Computed values

1. double perovskite Ba2ErO6Sb: r²SCAN Vzz at the Ba nucleus 0.00 ×10²¹ V/m², Vzz at the Er nucleus 0.00 ×10²¹ V/m², Vzz at the Sb nucleus 0.00 ×10²¹ V/m², Vzz at the O nucleus 6.69 ×10²¹ V/m², oxygen electric field gradient (EFG) asymmetry parameter 0.00, O quadrupolar coupling magnitude 4.14 MHz
2. YTa6Sn6 (P6/mmm): r²SCAN Vzz at the Y nucleus -2.69 ×10²¹ V/m², yttrium electric field gradient (EFG) asymmetry parameter 0.00, Vzz at the Ta nucleus -31.8 ×10²¹ V/m², tantalum electric field gradient (EFG) asymmetry parameter 0.89, Ta quadrupolar coupling magnitude 2434 MHz, highest ν_NQR(Ta) 477 MHz
3. intermetallic MgTiCu4 (#123): r²SCAN Vzz at the Mg nucleus 0.35 ×10²¹ V/m², magnesium electric field gradient (EFG) asymmetry parameter 0.00, Mg quadrupolar coupling magnitude 1.67 MHz, highest ν_NQR(Mg) 0.500 MHz, Vzz at the Ti nucleus 1.15 ×10²¹ V/m², titanium electric field gradient (EFG) asymmetry parameter 0.00
4. C8H8N2Na2O14U (#2): r²SCAN+U Vzz at the N nucleus -8.68 ×10²¹ V/m², nitrogen electric field gradient (EFG) asymmetry parameter 0.44, N quadrupolar coupling magnitude 4.29 MHz, highest ν_NQR(N) 3.69 MHz